Relaxed structures from a DFT study of these cases:
- rutile TiO2 with 1 Bi for Ti and 1 Ta for Ti in 16 formula units; lowest arrangement found, stress-free
- anatase TiO2 with 1 Bi for Ti and 1 Ta for Ti in 16 formula units; lowest arrangement found, stress-free
- α-PbO2-type TiO2 with 1 Bi for Ti and 1 Ta for Ti in 16 formula units; lowest arrangement found, stress-free

They can include metastable forms, forms that only their symmetry keeps from distorting, and reference structures, such as a clean host or a free molecule. Many lattices were held, and may come from another functional. Learned potentials proposed many of the starting structures, and made any amorphous part.

A crystal, started in the rutile structure (BiTaTi14O32), loosely relaxed in PBEsol with the lattice free:
{"group": "Cm", "cell": {"a": 11.991, "b": 13.192, "c": 8.867, "beta": 132.43}, "sites": [["Bi", "2a", 0.3687, 0.5, 0.9828], ["O", "2a", 0.099, 0.5, 0.1999], ["O", "2a", 0.1172, 0.5, 0.7862], ["O", "2a", 0.1233, 0, 0.2023], ["O", "2a", 0.1591, 0, 0.8009], ["O", "2a", 0.3364, 0.5, 0.2059], ["O", "2a", 0.3552, 0, 0.1978], ["O", "2a", 0.4005, 0, 0.803], ["O", "2a", 0.4214, 0.5, 0.7822], ["O", "4b", 0.1007, 0.2477, 0.6954], ["O", "4b", 0.1201, 0.0985, 0.4877], ["O", "4b", 0.1278, 0.1523, 0.0008], ["O", "4b", 0.1315, 0.3468, 0.0028], ["O", "4b", 0.1339, 0.4043, 0.5149], ["O", "4b", 0.1555, 0.2542, 0.3073], ["O", "4b", 0.3503, 0.2474, 0.6952], ["O", "4b", 0.3744, 0.0992, 0.4959], ["O", "4b", 0.3767, 0.4007, 0.497], ["O", "4b", 0.3789, 0.1469, 0], ["O", "4b", 0.3793, 0.3315, 0.0044], ["O", "4b", 0.4069, 0.2458, 0.3076], ["Ta", "2a", 0.2489, 0, 0.5017], ["Ti", "2a", 0.1255, 0.5, 0.0062], ["Ti", "2a", 0.1298, 0, 0.9937], ["Ti", "2a", 0.2423, 0.5, 0.4937], ["Ti", "2a", 0.3748, 0, 0.0032], ["Ti", "2a", 0.4889, 0.5, 0.4984], ["Ti", "2a", 0.498, 0, 0.4988], ["Ti", "4b", 0.117, 0.2507, 0.5004], ["Ti", "4b", 0.2439, 0.2463, 0.0001], ["Ti", "4b", 0.3666, 0.2518, 0.4987], ["Ti", "4b", 0.4955, 0.2425, 0.9997]]}

A crystal, started in the rutile structure (1 Bi, 32 O, 1 Ta and 14 Ti atoms), loosely relaxed in PBEsol with the lattice free:
48
Lattice="4.6276 4.6228 5.9909 4.6238 4.6302 -5.9937 -4.6675 4.6701 -5.9966" pbc="T T T"
O 0.914 8.371 -10.483
Ti 0.02 9.256 -9.098
O -1.403 7.847 -8.991
O 1.445 10.666 -8.985
Ti -2.329 6.984 -7.615
Ti 2.322 11.58 -7.617
Ti 2.293 7.014 -7.485
O 0.945 8.324 -7.487
O 1.401 6.022 -6.052
O -1.397 7.836 -6.003
O 3.247 7.865 -6.037
Ti 0.019 9.257 -6.039
O 1.442 10.668 -6.013
Ti -2.307 6.938 -4.627
Ti 2.267 6.942 -4.579
Ti 2.288 11.607 -4.628
O 0.909 3.694 -4.519
O -0.93 5.529 -4.518
O 3.76 5.518 -4.47
O 5.563 8.3 -4.497
O 0.901 8.378 -4.475
O 3.678 10.187 -4.494
O 1.327 5.949 -3.327
O 3.253 7.874 -3.235
Ti -0.015 4.597 -3.106
Ta 4.642 9.257 -3.081
O -1.383 3.227 -2.95
O -1.445 7.887 -3
O 6.043 10.656 -2.938
O 0.976 3.801 -1.516
O 3.906 5.387 -1.506
O -0.819 5.594 -1.514
Bi 2.237 6.87 -1.493
O 5.485 8.291 -1.505
O 0.762 8.534 -1.511
O 3.671 10.105 -1.505
Ti -0.073 0.093 -0.101
Ti -0.004 4.61 -0.124
O 1.412 1.435 -0.015
O 7.841 7.856 -0.007
Ti 4.628 9.245 -0.026
O 3.28 7.896 0.231
O 1.319 5.936 0.339
O 3.764 5.514 1.468
Ti 2.303 6.987 1.544
Ti 4.619 4.652 2.914
O 6.04 6.068 3.002
O 3.694 5.568 4.484

A crystal, started in the rutile structure (1 Bi, 32 O, 1 Ta and 14 Ti atoms), loosely relaxed in PBEsol with the lattice free:
48
Lattice="4.6674 4.6685 5.9892 4.6701 4.6712 -5.9935 -4.6195 4.6233 -5.9914" pbc="T T T"
O 1.618 10.853 -8.982
Ti -2.316 6.887 -7.405
Ti 2.402 7.021 -7.431
O 1.009 8.314 -7.216
Ti 0.112 4.726 -6.033
O 1.425 6.047 -6.003
O -3.19 6.052 -5.961
O -1.388 7.847 -6.015
O 3.272 7.902 -5.996
O 3.29 12.53 -5.999
O 3.679 5.642 -4.793
O 0.891 3.704 -4.504
O -0.848 5.571 -4.498
Ti 2.427 7.077 -4.491
O 5.612 8.454 -4.481
O 3.768 10.172 -4.484
O 0.968 8.375 -4.449
Ti 2.285 11.485 -4.408
O 3.077 3.081 -2.99
O -1.466 3.274 -2.992
Ta 0.077 4.689 -2.988
Bi 4.636 4.664 -3.001
O 1.512 6.015 -3.001
O 3.322 7.811 -2.991
O -1.342 7.9 -3.005
Ti 4.791 9.414 -2.985
O 1.419 10.657 -2.99
O 6.059 10.8 -3.002
O 0.965 8.373 -1.554
O 0.893 3.712 -1.477
O -0.854 5.57 -1.489
Ti 2.432 7.079 -1.462
O 5.61 8.451 -1.511
O 3.777 10.174 -1.502
Ti 7.013 7.043 -1.401
O 3.678 5.634 -1.204
O 1.42 6.05 0.007
O 6.096 6.098 -0.03
O 3.271 7.9 0.007
Ti 4.629 4.637 0.068
Ti 0.107 4.733 0.061
O 1.012 8.31 1.218
Ti 2.334 2.369 1.534
O 3.747 5.586 1.545
Ti 2.395 7.011 1.481
Ti 4.612 4.619 3.004
O 3.747 5.585 4.434
Ti 4.62 4.628 5.922

A crystal, started in the rutile structure (BiTaTi14O32), relaxed in PBEsol with the lattice free:
{"group": "Cm", "cell": {"a": 11.989, "b": 13.024, "c": 8.936, "beta": 131.96}, "sites": [["Bi", "2a", 0.2457, 0.5, 0.4904], ["O", "2a", 0.0773, 0.5, 0.1564], ["O", "2a", 0.1, 0, 0.2], ["O", "2a", 0.15, 0, 0.8048], ["O", "2a", 0.1531, 0.5, 0.8031], ["O", "2a", 0.3446, 0, 0.1875], ["O", "2a", 0.3457, 0.5, 0.1958], ["O", "2a", 0.3936, 0, 0.7909], ["O", "2a", 0.4167, 0.5, 0.8285], ["O", "4b", 0.097, 0.2503, 0.6933], ["O", "4b", 0.0978, 0.3953, 0.4947], ["O", "4b", 0.1203, 0.3474, 0.9913], ["O", "4b", 0.126, 0.1533, 0.0053], ["O", "4b", 0.1286, 0.0991, 0.4977], ["O", "4b", 0.1512, 0.2576, 0.3033], ["O", "4b", 0.3436, 0.2569, 0.6874], ["O", "4b", 0.3689, 0.0988, 0.4975], ["O", "4b", 0.3709, 0.1527, 0.993], ["O", "4b", 0.3781, 0.3464, 0.0043], ["O", "4b", 0.3983, 0.2499, 0.2982], ["O", "4b", 0.3986, 0.3951, 0.4986], ["Ta", "2a", 0.3735, 0.5, 0.0075], ["Ti", "2a", 0.0039, 0, 0.497], ["Ti", "2a", 0.1016, 0.5, 0.9701], ["Ti", "2a", 0.1266, 0, 0.9975], ["Ti", "2a", 0.2452, 0, 0.4891], ["Ti", "2a", 0.3659, 0, 0.988], ["Ti", "2a", 0.4866, 0, 0.4837], ["Ti", "4b", 0.0131, 0.2536, 0.0245], ["Ti", "4b", 0.1331, 0.2488, 0.5153], ["Ti", "4b", 0.2596, 0.247, 0.0224], ["Ti", "4b", 0.3864, 0.2491, 0.5166]]}

A crystal, started in the rutile structure (BiTaTi14O32), relaxed in r2SCAN+rVV10 with the lattice free:
{"group": "Cm", "cell": {"a": 12.03, "b": 13.007, "c": 8.939, "beta": 132.22}, "sites": [["Bi", "2a", 0.246, 0.5, 0.4907], ["O", "2a", 0.0775, 0.5, 0.1565], ["O", "2a", 0.1003, 0, 0.2004], ["O", "2a", 0.15, 0, 0.8043], ["O", "2a", 0.153, 0.5, 0.8026], ["O", "2a", 0.3449, 0.5, 0.1946], ["O", "2a", 0.3451, 0, 0.188], ["O", "2a", 0.3941, 0, 0.7909], ["O", "2a", 0.4167, 0.5, 0.8288], ["O", "4b", 0.0974, 0.2501, 0.6946], ["O", "4b", 0.0987, 0.3954, 0.4953], ["O", "4b", 0.1203, 0.3474, 0.9912], ["O", "4b", 0.1263, 0.1531, 0.0053], ["O", "4b", 0.1281, 0.099, 0.4972], ["O", "4b", 0.1516, 0.2577, 0.3031], ["O", "4b", 0.344, 0.257, 0.6886], ["O", "4b", 0.3691, 0.0989, 0.4974], ["O", "4b", 0.371, 0.1525, 0.9927], ["O", "4b", 0.3782, 0.3465, 0.0045], ["O", "4b", 0.398, 0.3951, 0.4983], ["O", "4b", 0.3988, 0.2499, 0.2981], ["Ta", "2a", 0.3741, 0.5, 0.0075], ["Ti", "2a", 0.0044, 0, 0.4984], ["Ti", "2a", 0.1041, 0.5, 0.973], ["Ti", "2a", 0.1276, 0, 0.9995], ["Ti", "2a", 0.2461, 0, 0.4915], ["Ti", "2a", 0.3659, 0, 0.9872], ["Ti", "2a", 0.4877, 0, 0.4858], ["Ti", "4b", 0.012, 0.2536, 0.0221], ["Ti", "4b", 0.1311, 0.2492, 0.5149], ["Ti", "4b", 0.2587, 0.2469, 0.0202], ["Ti", "4b", 0.3841, 0.2493, 0.5152]]}

A crystal, started in the rutile structure (BiTaTi14O32), relaxed in LDA with the lattice free:
{"group": "Cm", "cell": {"a": 11.9, "b": 12.931, "c": 8.853, "beta": 132.2}, "sites": [["Bi", "2a", 0.2462, 0.5, 0.4911], ["O", "2a", 0.078, 0.5, 0.157], ["O", "2a", 0.1017, 0, 0.2008], ["O", "2a", 0.1495, 0, 0.8034], ["O", "2a", 0.1527, 0.5, 0.8016], ["O", "2a", 0.3424, 0.5, 0.194], ["O", "2a", 0.3458, 0, 0.1884], ["O", "2a", 0.3939, 0, 0.7908], ["O", "2a", 0.4166, 0.5, 0.8284], ["O", "4b", 0.0982, 0.25, 0.6961], ["O", "4b", 0.0987, 0.3952, 0.4957], ["O", "4b", 0.1205, 0.3475, 0.9909], ["O", "4b", 0.1259, 0.1529, 0.005], ["O", "4b", 0.1275, 0.0991, 0.4958], ["O", "4b", 0.1523, 0.2576, 0.3039], ["O", "4b", 0.3449, 0.2564, 0.6909], ["O", "4b", 0.3693, 0.0991, 0.4978], ["O", "4b", 0.3712, 0.1523, 0.9925], ["O", "4b", 0.3786, 0.3463, 0.0052], ["O", "4b", 0.3985, 0.3947, 0.4988], ["O", "4b", 0.3991, 0.2498, 0.2986], ["Ta", "2a", 0.3757, 0.5, 0.0094], ["Ti", "2a", 0.0055, 0, 0.4999], ["Ti", "2a", 0.1065, 0.5, 0.9751], ["Ti", "2a", 0.1288, 0, 0.0011], ["Ti", "2a", 0.2474, 0, 0.4942], ["Ti", "2a", 0.3662, 0, 0.9872], ["Ti", "2a", 0.4879, 0, 0.4875], ["Ti", "4b", 0.0104, 0.2537, 0.0187], ["Ti", "4b", 0.1296, 0.2492, 0.5134], ["Ti", "4b", 0.2573, 0.2468, 0.0173], ["Ti", "4b", 0.3818, 0.2492, 0.5131]]}

A crystal, started in the rutile structure (1 Bi, 32 O, 1 Ta and 14 Ti atoms), relaxed in PBEsol with the lattice free:
48
Lattice="4.624 4.6183 5.9909 4.6174 4.6213 -5.9881 -4.676 4.6733 -5.9933" pbc="T T T"
O 0.843 8.386 -10.526
O -1.425 7.846 -8.978
O 1.397 10.674 -8.992
Ti 0.082 9.182 -8.907
Ti 2.336 6.9 -7.496
O 0.912 8.324 -7.492
O 1.361 6.039 -6.06
O 3.202 7.872 -6.06
Ti -0.104 4.736 -5.975
O -1.448 7.839 -6.005
Ti 4.55 9.293 -6.008
O 1.388 10.667 -6.019
Ti 4.605 4.66 -5.915
Ti -0.023 9.222 -5.934
Ti 2.327 6.909 -4.575
O 0.899 3.721 -4.508
O 3.712 5.524 -4.515
O -0.951 5.567 -4.505
O 5.532 8.322 -4.507
O 0.848 8.388 -4.477
O 3.67 10.188 -4.507
O 1.314 5.973 -3.298
O 3.273 7.925 -3.302
O -1.423 3.252 -2.964
Ti -0.111 4.713 -3.016
Ti 4.57 9.303 -2.984
O 5.987 10.652 -2.961
Ti 6.839 7.012 -1.552
O 0.943 3.788 -1.506
O 3.873 5.363 -1.504
O -0.852 5.598 -1.506
Bi 2.304 6.938 -1.516
O 5.448 8.292 -1.52
O 0.718 8.516 -1.508
O 3.639 10.089 -1.514
Ti 2.223 2.396 -1.447
O 1.395 1.441 -0.021
O 7.806 7.851 -0.036
O 1.32 5.963 0.271
O 3.266 7.918 0.273
Ti 2.218 2.392 1.496
O 3.727 5.509 1.461
Ti 2.322 6.917 1.55
Ta 6.898 6.966 1.494
O 3.172 3.223 2.994
Ti 4.59 4.615 3.019
O 6.006 6.054 3.009
O 3.678 5.561 4.473

A crystal, started in the rutile structure (1 Bi, 32 O, 1 Ta and 14 Ti atoms), relaxed in r2SCAN+rVV10 with the lattice free:
48
Lattice="4.6164 4.6136 6.0097 4.6126 4.6146 -6.0075 -4.6578 4.656 -6.0106" pbc="T T T"
O 0.856 8.363 -10.554
O -1.414 7.825 -9.006
Ti 0.07 9.182 -8.964
O 1.407 10.65 -9.018
Ti 2.32 6.905 -7.52
O 0.918 8.307 -7.52
O 1.368 6.025 -6.072
O 3.206 7.853 -6.072
Ti -0.092 4.713 -6
Ti 4.594 4.659 -5.956
O -1.43 7.817 -6.022
Ti -0.003 9.195 -5.97
Ti 4.567 9.264 -6.027
O 1.398 10.641 -6.034
Ti 2.316 6.908 -4.587
O 0.901 3.711 -4.519
O 3.715 5.509 -4.511
O -0.948 5.558 -4.517
O 5.531 8.307 -4.518
O 0.861 8.365 -4.492
O 3.672 10.169 -4.518
O 1.318 5.96 -3.298
O 3.273 7.908 -3.301
O -1.413 3.241 -2.971
Ti -0.097 4.699 -3.027
Ti 4.579 9.27 -3
O 5.988 10.631 -2.969
Ti 6.849 6.986 -1.558
Ti 2.238 2.374 -1.454
O 0.948 3.78 -1.508
O 3.867 5.357 -1.507
O -0.85 5.589 -1.509
Bi 2.301 6.927 -1.517
O 5.444 8.276 -1.519
O 0.724 8.5 -1.511
O 3.636 10.075 -1.517
O 1.391 1.44 -0.018
O 7.794 7.844 -0.03
O 1.321 5.952 0.269
O 3.266 7.905 0.27
Ti 2.234 2.373 1.498
O 3.723 5.501 1.469
Ta 6.893 6.95 1.497
Ti 2.315 6.912 1.557
O 3.169 3.221 3.005
Ti 4.572 4.625 3.022
O 5.995 6.047 3.017
O 3.671 5.555 4.494

A crystal, started in the rutile structure (BiTaTi14O32), relaxed in LDA with the lattice free:
{"group": "C2", "cell": {"a": 11.884, "b": 13.047, "c": 8.797, "beta": 132.48}, "sites": [["Bi", "2a", 0, 0.3766, 0], ["O", "2a", 0, 0.0241, 0], ["O", "2a", 0, 0.2078, 0], ["O", "2a", 0, 0.5451, 0], ["O", "2a", 0, 0.7287, 0], ["O", "2b", 0, 0.2772, 0.5], ["O", "2b", 0, 0.4767, 0.5], ["O", "2b", 0, 0.7756, 0.5], ["O", "2b", 0, 0.9744, 0.5], ["O", "4c", 0.0215, 0.8757, 0.8012], ["O", "4c", 0.0288, 0.6294, 0.3068], ["O", "4c", 0.0295, 0.1226, 0.3044], ["O", "4c", 0.0427, 0.3769, 0.7879], ["O", "4c", 0.2204, 0.8765, 0.199], ["O", "4c", 0.2222, 0.6228, 0.6933], ["O", "4c", 0.2249, 0.1295, 0.6957], ["O", "4c", 0.2428, 0.279, 0.4868], ["O", "4c", 0.2438, 0.4734, 0.4875], ["O", "4c", 0.2455, 0.8759, 0.7884], ["O", "4c", 0.2471, 0.223, 0.9994], ["O", "4c", 0.2479, 0.5297, 0.0004], ["Ta", "2b", 0, 0.1242, 0.5], ["Ti", "2a", 0, 0.8772, 0], ["Ti", "2b", 0, 0.6215, 0.5], ["Ti", "4c", 0.1238, 0.6329, 0.9967], ["Ti", "4c", 0.1238, 0.8697, 0.4989], ["Ti", "4c", 0.1264, 0.3765, 0.501], ["Ti", "4c", 0.1275, 0.1209, 0.0032], ["Ti", "4c", 0.2439, 0.8772, 0], ["Ti", "4c", 0.2456, 0.6218, 0.4998]]}

A crystal, started in the columbite structure (BiTaTi14O32), loosely relaxed in PBEsol with the lattice free:
{"group": "C2", "cell": {"a": 9.216, "b": 11.113, "c": 9.887, "beta": 90.73}, "sites": [["Bi", "2b", 0, 0.5992, 0.5], ["O", "4c", 0.1116, 0.4425, 0.9231], ["O", "4c", 0.1117, 0.0606, 0.1639], ["O", "4c", 0.1121, 0.0593, 0.6683], ["O", "4c", 0.1127, 0.9427, 0.9125], ["O", "4c", 0.1141, 0.9445, 0.4166], ["O", "4c", 0.1158, 0.5651, 0.1635], ["O", "4c", 0.1207, 0.4353, 0.4055], ["O", "4c", 0.1228, 0.3136, 0.6654], ["O", "4c", 0.1257, 0.5527, 0.6918], ["O", "4c", 0.1282, 0.8061, 0.6592], ["O", "4c", 0.1318, 0.196, 0.9201], ["O", "4c", 0.1352, 0.6941, 0.9177], ["O", "4c", 0.1396, 0.3122, 0.1637], ["O", "4c", 0.1397, 0.1907, 0.4142], ["O", "4c", 0.1397, 0.8146, 0.1614], ["O", "4c", 0.1612, 0.7087, 0.3963], ["Ta", "2b", 0, 0.0894, 0.5], ["Ti", "2a", 0, 0.0905, 0], ["Ti", "2a", 0, 0.592, 0], ["Ti", "4c", 0.0001, 0.413, 0.7547], ["Ti", "4c", 0.0005, 0.9084, 0.2469], ["Ti", "4c", 0.2457, 0.1663, 0.7599], ["Ti", "4c", 0.2472, 0.3431, 0.0027], ["Ti", "4c", 0.248, 0.3393, 0.5031], ["Ti", "4c", 0.2497, 0.1646, 0.2413]]}

A crystal, started in the columbite structure (BiTaTi14O32), loosely relaxed in PBEsol with the lattice free:
{"group": "C2", "cell": {"a": 9.214, "b": 11.111, "c": 9.889, "beta": 90.79}, "sites": [["Bi", "2a", 0, 0.0986, 0], ["O", "4c", 0.1099, 0.5586, 0.1669], ["O", "4c", 0.1111, 0.5601, 0.6642], ["O", "4c", 0.1112, 0.9426, 0.4231], ["O", "4c", 0.1134, 0.4421, 0.4119], ["O", "4c", 0.1146, 0.4432, 0.9161], ["O", "4c", 0.1187, 0.0641, 0.6647], ["O", "4c", 0.1195, 0.934, 0.9068], ["O", "4c", 0.1242, 0.8108, 0.1683], ["O", "4c", 0.1259, 0.0519, 0.1924], ["O", "4c", 0.1299, 0.305, 0.1575], ["O", "4c", 0.132, 0.695, 0.4204], ["O", "4c", 0.1374, 0.1953, 0.4153], ["O", "4c", 0.1374, 0.6875, 0.9164], ["O", "4c", 0.138, 0.3152, 0.6596], ["O", "4c", 0.1387, 0.8113, 0.6644], ["O", "4c", 0.1599, 0.2084, 0.8953], ["Ta", "2b", 0, 0.0919, 0.5], ["Ti", "2a", 0, 0.5873, 0], ["Ti", "2b", 0, 0.5893, 0.5], ["Ti", "4c", 0.0017, 0.9112, 0.749], ["Ti", "4c", 0.0027, 0.4088, 0.7507], ["Ti", "4c", 0.2355, 0.6653, 0.2546], ["Ti", "4c", 0.2418, 0.6636, 0.7513], ["Ti", "4c", 0.2488, 0.338, 0.9967], ["Ti", "4c", 0.25, 0.8423, 0.5032]]}

A crystal, started in the columbite structure (1 Bi, 32 O, 1 Ta and 14 Ti atoms), loosely relaxed in PBEsol with the lattice free:
48
Lattice="4.6061 5.5512 0.0323 4.6128 -5.5568 0.0224 -0.0589 -0.0089 -9.8893" pbc="T T T"
O 3.04 -3.298 -9.652
O 8.057 -0.758 -9.541
O 3.492 -0.66 -9.459
O 3.275 2.056 -9.46
Ti 2.175 -1.811 -8.772
Bi 4.606 -4.482 -8.682
Ti 4.501 0.928 -8.652
Ti 6.904 -1.817 -8.533
O 5.629 -0.659 -7.776
O 5.803 2.069 -7.79
O 1.064 -0.759 -7.722
O 6.051 -3.27 -7.58
O 3.361 -2.196 -7.066
O 3.55 0.622 -6.978
O 3.429 3.457 -6.957
O 8.054 0.546 -6.746
Ti 4.579 -1.032 -6.178
Ti 2.355 1.786 -6.09
Ta 6.83 1.838 -6.115
Ti 4.581 4.577 -6.088
O 5.847 -2.072 -5.273
O 5.591 0.64 -5.29
O 1.038 0.694 -5.316
O 5.868 3.443 -5.278
O 3.343 -3.42 -4.51
O 3.532 -0.662 -4.549
O 3.36 2.14 -4.471
O 8.149 -0.666 -4.435
Ti 4.628 -4.557 -3.67
Ti 6.881 -1.773 -3.673
Ti 2.313 -1.757 -3.649
Ti 4.548 0.965 -3.636
O 5.843 -3.424 -2.853
O 1.008 -0.652 -2.95
O 5.812 2.137 -2.885
O 5.631 -0.664 -2.801
O 3.324 -2.076 -2.076
O 3.564 0.657 -2.062
O 3.301 3.44 -2.074
O 8.138 0.684 -2.036
Ti 2.327 1.819 -1.256
Ti 6.816 1.773 -1.267
Ti 4.547 4.574 -1.282
Ti 4.632 -1.034 -1.179
O 1.175 0.551 -0.672
O 5.61 0.614 -0.387
O 5.736 3.456 -0.41
O 5.799 -2.201 -0.281

A crystal, started in the columbite structure (1 Bi, 32 O, 1 Ta and 14 Ti atoms), loosely relaxed in PBEsol with the lattice free:
48
Lattice="4.6228 5.5666 0.0306 4.5972 -5.5454 0.0371 -0.073 0.0058 -9.8846" pbc="T T T"
O 3.264 -3.477 -9.487
O 3.457 -0.691 -9.464
O 3.252 2.13 -9.478
O 8.129 -0.632 -9.45
Ti 2.109 -1.781 -8.7
Ti 4.553 1.014 -8.684
Ti 4.52 -4.536 -8.566
Ti 6.931 -1.776 -8.628
O 5.72 -0.536 -8.064
O 0.944 -0.622 -7.815
O 5.69 2.129 -7.8
O 5.723 -3.349 -7.683
O 3.05 -2.283 -7.185
O 3.46 0.761 -7.089
O 3.288 3.502 -6.989
O 8.102 0.67 -6.94
Bi 4.582 -1.088 -6.217
Ti 2.251 1.814 -6.161
Ti 6.857 1.855 -6.182
Ti 4.561 4.584 -6.119
O 1.019 0.642 -5.346
O 5.84 3.487 -5.285
O 5.69 0.728 -5.214
O 6.035 -2.285 -5.098
O 3.365 -3.372 -4.592
O 8.161 -0.621 -4.46
O 3.427 2.117 -4.509
O 3.432 -0.568 -4.293
Ti 4.594 -4.513 -3.697
Ti 2.25 -1.805 -3.656
Ti 6.961 -1.789 -3.593
Ta 4.601 0.971 -3.578
O 1.016 -0.658 -2.859
O 5.859 -3.475 -2.782
O 5.644 -0.677 -2.811
O 5.903 2.145 -2.8
O 3.353 -2.122 -2.033
O 8.172 0.675 -2.043
O 3.4 3.412 -2.026
O 3.539 0.659 -1.949
Ti 2.231 1.803 -1.161
Ti 4.605 4.589 -1.233
Ti 4.568 -1.036 -1.138
Ti 6.953 1.782 -1.15
O 5.862 -2.136 -0.372
O 5.643 0.677 -0.449
O 5.84 3.422 -0.409
O 1.04 0.652 -0.347

A crystal, started in the columbite structure (1 Bi, 32 O, 1 Ta and 14 Ti atoms), loosely relaxed in PBEsol with the lattice free:
48
Lattice="4.6293 5.5734 0.0193 4.5937 -5.5438 0.0283 -0.0513 0.008 -9.8771" pbc="T T T"
O 3.256 -3.468 -9.482
O 3.48 -0.661 -9.463
O 3.264 2.132 -9.455
O 8.127 -0.625 -9.435
Ti 2.157 -1.749 -8.746
Ti 4.522 0.978 -8.683
Ti 4.565 -4.501 -8.612
Ti 6.903 -1.768 -8.601
O 5.716 -0.543 -7.985
O 0.964 -0.629 -7.814
O 5.682 2.116 -7.782
O 5.741 -3.355 -7.683
O 3.074 -2.268 -7.21
O 3.458 0.762 -7.07
O 3.315 3.502 -6.975
O 8.126 0.665 -6.948
Ta 6.823 1.846 -6.158
Ti 4.58 4.602 -6.153
Bi 4.532 -1.064 -6.119
Ti 2.286 1.821 -6.097
O 1.026 0.652 -5.322
O 5.862 3.493 -5.305
O 5.65 0.726 -5.171
O 6.057 -2.261 -5.105
O 3.374 -3.354 -4.591
O 8.166 -0.61 -4.485
O 3.438 2.104 -4.471
O 3.395 -0.552 -4.223
Ti 4.632 -4.553 -3.655
Ti 2.254 -1.791 -3.582
Ti 6.98 -1.763 -3.602
Ti 4.55 1.004 -3.536
O 5.845 -3.472 -2.778
O 5.646 -0.684 -2.801
O 0.981 -0.643 -2.839
O 5.876 2.127 -2.807
O 3.332 -2.128 -2.013
O 8.158 0.673 -2.045
O 3.376 3.418 -1.997
O 3.545 0.678 -1.938
Ti 4.618 -1.015 -1.203
Ti 2.277 1.805 -1.175
Ti 6.899 1.782 -1.196
Ti 4.564 4.605 -1.2
O 5.846 -2.118 -0.357
O 5.633 0.67 -0.425
O 5.821 3.431 -0.418
O 1.036 0.66 -0.343

A crystal, started in the columbite structure (1 Bi, 32 O, 1 Ta and 14 Ti atoms), relaxed in PBEsol with the lattice free:
48
Lattice="4.609 5.5535 0.0343 4.5983 -5.5446 0.0359 -0.0758 0.0015 -9.8927" pbc="T T T"
O 3.275 -3.449 -9.49
O 3.548 -0.653 -9.481
O 8.086 -0.708 -9.458
O 3.266 2.065 -9.549
Ti 4.567 -4.573 -8.693
Ti 2.323 -1.816 -8.673
Ti 6.776 -1.809 -8.697
Ta 4.549 1.018 -8.582
O 1.131 -0.582 -8.085
O 5.704 -3.462 -7.801
O 5.587 -0.633 -7.803
O 5.788 2.189 -7.696
O 3.141 3.199 -7.25
O 8.08 0.733 -7.065
O 3.327 -2.086 -6.989
O 3.503 0.608 -6.97
Ti 2.209 1.838 -6.184
Bi 4.589 4.45 -6.18
Ti 4.567 -1.005 -6.105
Ti 6.979 1.796 -6.025
O 5.885 -2.095 -5.324
O 5.663 0.636 -5.317
O 1.095 0.709 -5.251
O 6.088 3.263 -5.115
O 3.41 2.169 -4.605
O 3.47 -3.477 -4.494
O 3.594 -0.655 -4.5
O 8.056 -0.574 -4.241
Ti 4.638 1.017 -3.711
Ti 4.617 -4.617 -3.606
Ti 2.364 -1.811 -3.621
Ti 6.91 -1.823 -3.62
O 5.887 -3.452 -2.833
O 1.076 -0.708 -2.848
O 5.645 -0.67 -2.832
O 5.898 2.062 -2.796
O 3.585 0.636 -2.09
O 3.398 -2.163 -2.005
O 3.373 3.402 -2.049
O 8.193 0.65 -1.94
Ti 4.638 -0.99 -1.256
Ti 2.298 1.743 -1.295
Ti 6.956 1.785 -1.185
Ti 4.628 4.506 -1.185
O 1.058 0.64 -0.482
O 5.839 -2.153 -0.417
O 5.882 3.4 -0.359
O 5.69 0.639 -0.328

A crystal, started in the columbite structure (1 Bi, 32 O, 1 Ta and 14 Ti atoms), loosely relaxed in r2SCAN+rVV10 with the lattice free:
48
Lattice="4.6063 5.5506 0.0352 4.598 -5.5438 0.0355 -0.0762 0.0004 -9.9034" pbc="T T T"
O 3.266 2.064 -9.563
O 3.277 -3.448 -9.499
O 8.082 -0.708 -9.468
O 3.543 -0.65 -9.493
Ti 4.56 -4.579 -8.699
Ti 2.319 -1.812 -8.682
Ti 6.77 -1.811 -8.705
Ta 4.546 1.02 -8.593
O 1.135 -0.581 -8.081
O 5.695 -3.459 -7.81
O 5.587 -0.63 -7.81
O 5.781 2.19 -7.702
O 3.139 3.192 -7.267
O 8.074 0.719 -7.067
O 3.327 -2.091 -6.995
O 3.5 0.606 -6.983
Ti 2.202 1.834 -6.194
Bi 4.585 4.431 -6.184
Ti 4.567 -1.003 -6.112
Ti 6.983 1.794 -6.032
O 5.882 -2.098 -5.332
O 5.664 0.634 -5.321
O 1.098 0.699 -5.26
O 6.085 3.256 -5.111
O 3.412 2.175 -4.614
O 3.48 -3.469 -4.502
O 3.593 -0.649 -4.507
O 8.048 -0.569 -4.253
Ti 4.636 1.019 -3.716
Ti 4.618 -4.617 -3.615
Ti 2.366 -1.81 -3.625
Ti 6.909 -1.819 -3.624
O 5.884 -3.45 -2.836
O 1.078 -0.705 -2.85
O 5.647 -0.667 -2.831
O 5.895 2.064 -2.794
O 3.579 0.632 -2.095
O 3.375 3.396 -2.054
O 3.401 -2.166 -2.008
O 8.188 0.644 -1.945
Ti 4.637 -0.99 -1.255
Ti 2.295 1.74 -1.297
Ti 6.956 1.779 -1.186
Ti 4.625 4.503 -1.186
O 1.06 0.635 -0.479
O 5.834 -2.158 -0.416
O 5.875 3.393 -0.354
O 5.69 0.634 -0.325
